1. Cu3STe3V(10-11) surface (R3m), outermost layer half a plane of Cu, subsurface 2 Te, from the bulk band edges: HSE06 E_vac − E_VBM 4.37 eV